Crystal & Space group & Case & Functional & Margin from the conduction edge up to the lowest empty d level by G0W0 from r2SCAN [eV] \\
\hline
BiFeO4 & P2/c & start: r²SCAN & spin-polarised G₀W₀@r²SCAN & 1.08 \\
NiNb2O6 & P42/mnm & - & spin-polarised G₀W₀@r²SCAN & 0.00 \\
LiFeSi2O6 & C2 & start: r²SCAN & spin-polarised G₀W₀@r²SCAN & 0.00 \\
cubic cobalt monoxide & Fm-3m & start: r²SCAN & spin-polarised G₀W₀@r²SCAN & 0.00 \\
CuSiO3 (copper metasilicate) & Pmma & start: r²SCAN & spin-polarised G₀W₀@r²SCAN & 0.00 \\
KMn4F12 & R-3 & start: r²SCAN & spin-polarised G₀W₀@r²SCAN & 0.00 \\
V3(BO3)2 & Pnnm & start: r²SCAN & spin-polarised G₀W₀@r²SCAN & 0.26 \\
Y2CuMnO5 & Pmn21 & start: r²SCAN & spin-polarised G₀W₀@r²SCAN & 0.00 \\
La2NiRuO6 & P21/c & start: r²SCAN & spin-polarised G₀W₀@r²SCAN & 0.00 \\
NaRuO3 & Pnma & start: r²SCAN & spin-polarised G₀W₀@r²SCAN & 0.00 \\